H loss from CH3CCHCCH2* to give CH2CCHCCH2* and H* on the Al-terminated (100) facet of RuAl already carrying 7.4 Al adatoms per nm², supercell area of 1.07 nm²; RPBE//rev-vdW-DF2; activation barrier from the adsorbed reactant: 1.56 eV; reverse activation barrier from the separately adsorbed products: 1.17 eV; energy of the transition state less that on the clean surface, both relative to the gas: 0.10 eV
reaction Ru(CH2CHCHCH2)(PhEt)* → Ru(CH2CHCHCH)(PhEt)* + H* on Ru(0001) precovered with 10.1 H per nm², 1.59 nm² cell, PhEt: ethylbenzene; rev-vdW-DF2 (remark: this method missed its lab check on clean surfaces' barriers; an adsorbate's ring lies on the surface, and has nearly left its metal; the search may have missed a lower arrangement of the layer); activation barrier from the adsorbed reactant: 0.63 eV
reaction (CH3)2NNH2* → N(CH3)2* + NH2* on Rh(111) precovered with 1.9 (EtCp) per nm², supercell area of 1.57 nm²; r2SCAN+rVV10//rev-vdW-DF2 (remark: the same calculation in rev-vdW-DF2 missed its lab check on clean surfaces' barriers; the slab's lower magnetic state isn't used); activation barrier from the adsorbed reactant: 0.40 eV
Ir(acac)(CO)2* = Ir(acac)(CO)* + CO* on Al-covered Ir(111), 11.2 Al per nm², 1.61 nm² cell, acac: acetylacetonate; RPBE//rev-vdW-DF2 (remark: the surface itself rearranges; a bond is so stretched that an adsorbate may be little more than its pieces; the layer rearranges into a higher form than its reference, and a lower one may exist; it may split as it lands; the search may have missed a lower arrangement of the layer; a lower path, on which other bonds change too, may exist; DFT didn't follow the whole path); activation barrier from the adsorbed reactant: 0.59 eV
reaction MoO2(acac)2* → MoO2(CH3C(O)CC(CH3)O)(acac)* + H* on Mo(110) precovered with 5.7 CH3 per nm², 1.75 nm² cell, acac: acetylacetonate; rev-vdW-DF2 (remark: this method missed its lab check on clean surfaces' barriers); activation barrier from the adsorbed reactant: 0.63 eV; energy of the transition state relative to the gas-phase reactant: -3.24 eV; energy of the transition state less that on the clean surface, both relative to the gas: 2.16 eV